Calculated properties

With r²SCAN ΔSCF, we obtain for an In atom (with a share of the trapped electrons; neighbours O at 2.17, 2.22, 2.24 and 2.52 Å; nearest metal Zn at 2.82 Å; 1.39 Å from the defect) at an O vacancy (charge 0; the missing O was bonded to 2 In and 2 Zn; nearest metals In at 1.4 Å, Zn at 2.1 Å, In at 2.7 Å, Zn at 3.2 Å and Zn at 3.3 Å) in a-In-Zn-O (cation ratio In:Zn = 1:3) (remark: not checked against measurements; a learned potential made the glass; includes a lasting rearrangement of the glass) an In 3d core-level binding energy shift relative to the In average in the defect-free film of -0.24 eV. Calculations on a Ga atom (bonded to 4 O; 2.54 Å from the defect) at interstitial H (charge -1; as H on metal; nearest metals Ga at 1.5 Å, Ga at 2.5 Å, Ga at 2.6 Å, Zn at 3.2 Å and Ga at 3.4 Å) in InGaZnO4 in a low-density amorphous state at 5.53 g/cm³ with HSE06 on r²SCAN geometries (remark: such values missed their lab check; a learned potential made the glass; usually not the lowest form at this charge; includes a lasting rearrangement of the glass; the sign means little, as η is near 1) yield a ⁷¹Ga quadrupole coupling C_Q (eQV_zz/h) of -20.4 MHz. With transition-state theory on optB88-vdW//r²SCAN+rVV10, we obtain for (cyclopentadienyl)tris(dimethylamido)hafnium adsorbed on a full inhibitor layer of diethyl sulfide (bound by Et2S → C2H5S* + C2H5*; 2.5 per nm²), less one molecule per cell, on clean Ru(0001) (supercell area 1.57 nm², p_gas = 10 Pa) (remark: not checked against measurements; with estimated vibrations) a common logarithm of the fraction of sites occupied by the intact molecule at equilibrium at 250 °C, disregarding reactions of -2.9. With transition-state theory on CCSD(T)//PBE0-D3(BJ), we obtain for the gas-phase reaction HfCl3(StBu) → HfCl3(SH) + Me2C=CH2 (remark: not checked against measurements) a log10(k∞/s⁻¹) at 200 °C of -5.6, a log10(k∞/s⁻¹) at 300 °C of -2.1 and a log10(k∞/s⁻¹) at 400 °C of 0.3. With ωB97X-D3(BJ), we obtain for gaseous Si(NHSiMe3) (name: (trimethylsilylamido)silicon) a ZPE correction of 3.477 eV. Calculations on electron-impact ion-pair formation from gas-phase InF2(NH2) producing InF2⁻ and NH2⁺ with r²SCAN-D4//ωB97X-D3(BJ) (remark: not checked against measurements) yield a thermochemical reaction threshold ΔE(0 K) of 10.69 eV. Calculations on the polar Pca2₁ phase of ZrO2 with 3.12 cat.% Mg and compensating vacancies on 1.56% of O sites ((001) film with εxx = εyy = +2% in the film plane, one Zr31MgO63 SQS supercell, homogeneous reversal, former spacer layers carrying the polarization afterwards and former polar layers acting as spacers) with r²SCAN (remark: not checked against measurements) yield a polarisation switching barrier of 13.3 meV per formula unit, an energy offset of the reversed-polarization state from the starting state, without dopant migration of 11.8 meV per formula unit and a half the switched polarization along c of 38.4 μC/cm². With r²SCAN, we obtain for Ga/Ta co-doped tetragonal Hf0.5Zr0.5O2 (P42/nmc) with 3.12% Ga and 3.12% Ta on the cation sites (0 GPa, Hf15Zr15GaTaO64 quasirandom supercell, single configuration) (remark: the same calculation in r2SCAN+rVV10 missed its lab check) a mean static dielectric constant at fixed strain of 66.9, a lowest principal clamped static permittivity ε^S of 17.9, a second-largest principal static permittivity at constant strain of 66.7 and a largest eigenvalue of the static dielectric tensor at fixed strain of 116.1. With transition-state theory on HSE06-D3(BJ)//r²SCAN+rVV10, we obtain for HfCl4 adsorbed on a full inhibitor layer of 2,2,6,6-tetramethyl-3,5-heptanedione (enol) (bound by Hthd + OH* → C11H19O2* + H2O; 1.7 per nm²), less one molecule per cell, on amorphous HfO2 with 6.7 OH per 100 Å² of surface (supercell area 1.19 nm², p_gas = 10 Pa) (remark: not checked against measurements; one patch of a glass that a learned potential made; with estimated vibrations) a common logarithm of the fraction of sites occupied by the intact molecule at equilibrium at 250 °C, disregarding reactions of 0.0. With r²SCAN+rVV10, we obtain for Hf on Zr's site in free-standing monolayer 1T-ZrS2 (remark: such values missed their lab check) a (2+/0) CTL above the VBM of -0.45 eV, a (2+/0) CTL below the CBM of 1.99 eV and a CTL (+2/0) w.r.t. vacuum of -7.25 eV. Calculations on V on Si's site at the intrinsic stacking fault on (111) in SiC (space group F-43m) (charge +1) with PBEsol on rescaled r²SCAN geometries (VASP) (remark: not checked against measurements; uncertain by about 0.01 eV from the potential step across the fault) yield a dopant segregation energy at the site closest to the fault plane, taken from the side of the polar fault with the lower dopant energy, negative values meaning segregation is favored of 0.158 eV and a dopant segregation energy at the most favorable site near the fault, taken from the side of the polar fault with the lower dopant energy, negative values meaning segregation is favored of 0.056 eV. With r²SCAN + T-matrix and Boltzmann transport, we obtain for Sc on Zn's site in wurtzite ZnO (space group P63mc) (charge +1, no free-carrier scattering, 1e20 defects/cm³) (remark: this method missed its lab check on dopants that give free carriers) an average defect scattering rate of 1.5 THz phonons from mass contrast alone of 0.088 ns⁻¹, an average defect scattering rate of 2 THz phonons from mass contrast alone of 0.30 ns⁻¹, an average defect scattering rate of 3 THz phonons from mass contrast alone of 3.6 ns⁻¹ and an average defect scattering rate of 4 THz phonons from mass contrast alone of 8.3 ns⁻¹.